Calculated properties

Q: What does DFT-PBEsol give for vanadium substituting for Sr in monoclinic strontium tungsten oxide (SrWO4) [No. 15] (on 1 of 4 sublattice sites) (remark: doubtful: it relaxed to a cell whose proportions differ from the given one's by over 8%)?
A: The ΔE_sub is 5.41 eV.

Task: estimate the DFT-HSE06 result for Ga substituting for Tl in Tl2Pt2O7 [Fd-3m] (1 in 8) (remark: doubtful: it includes the strain energy of another functional's geometry).
Answer: ΔE_sub -2.16 eV

Q: What does DFT-r2SCAN give for a neutral Ge vacancy in tetragonal ScNbGe [No. 139] (30-site supercell)?
A: The mean radial displacement of the defect's first coordination shell (positive outward) is 0.038 Å and the maximum host-atom displacement is 0.080 Å.

Task: estimate the HISS result for the (10-11) surface of GeSi5 [R32] (11.1 Å film, hydrogen-capped).
Answer: ionisation energy 5.26 eV

Task: estimate the DFT-HSE06 result for a neutral Ga-on-vanadium antisite (site 2 of 2) in orthorhombic V3GaN [No. 63] (30-atom host supercell, chemical potentials taken from the elemental phases) (remark: doubtful: it includes the strain energy of another functional's geometry).
Answer: E_f 2.25 eV

Task: estimate the DFT-r2SCAN result for a (110)-oriented surface of tetragonal MgMo4Ir5 [No. 123] (d_slab = 3.9 Å).
Answer: average nearest-neighbor distance 2.559 Å, extent of the slab's atomic coordinates along the surface normal 2.445 Å and min. internuclear distance 2.521 Å

Q: What does DFT-r2SCAN give for Ag substituting for Hg (site 2 of 2) in orthorhombic BeHg3Te4 [No. 38] (on 1 of 12 sublattice sites)?
A: The unit-cell parameter a is 4.434 Å, the unit-cell edge length b is 8.961 Å, the length of lattice vector c is 12.75 Å, the average nearest-neighbor distance at the 4-coordinate dopant site is 2.718 Å and the relative change in volume per atom is -0.959 %.

Task: estimate the r²SCAN+D3(BJ) result for monoclinic HfZrCl4Br4 [No. 3].
Answer: enthalpy of formation -1.99 eV/atom

Task: estimate the DFT-PBEsol result for the neutral Ni self-interstitial in rhombohedral AgNiTe2 [No. 166] (28-atom host supercell, chemical potentials taken from the elemental phases).
Answer: E_f -0.18 eV

Task: estimate the DFT-PBEsol result for Si substituting for P (site 3 of 3) in monoclinic In2NP [No. 8] (on 1 of 9 sublattice sites).
Answer: ΔE_sub 1.67 eV

Q: What does HISS give for a (101)-oriented surface of tetragonal TiAu2 [No. 139] (d_slab = 15.8 Å) (remark: doubtful)?
A: The WF is 4.81 eV.

Task: estimate the r²SCAN+D3(BJ)-ATM result for the neutral O self-interstitial in monoclinic Ti5O [No. 15] (36-site supercell).
Answer: DOS near EF (about ±0.4 eV) 0.725 states/eV per atom

Task: estimate the vdW-DF2 result for the neutral O interstitial in rhombohedral Sr2Au6Zn3 [No. 167] (44-atom host supercell, chemical potentials taken from the elemental phases) (remark: doubtful: it includes the strain energy of another functional's geometry).
Answer: E_f -1.60 eV

Q: What does DFT-HSE06 give for the (0001) surface of Ir2Pt [P-3m1] (6.7 Å film)?
A: The WF is 5.52 eV.

Task: estimate the optB88-vdW result for trigonal BaTlAs [No. 156] (remark: doubtful: it includes the strain energy of another functional's geometry).
Answer: enthalpy of formation -0.76 eV/atom

Q: What does DFT-r2SCAN give for Bi substituting for Pt in L12 Pt3In [Pm-3m] (4.17% Bi)?
A: The unit-cell parameter a is 4.042 Å, the average nearest-neighbor distance at the 12-coordinate dopant site is 2.917 Å and the relative change in volume per atom is 2.110 %.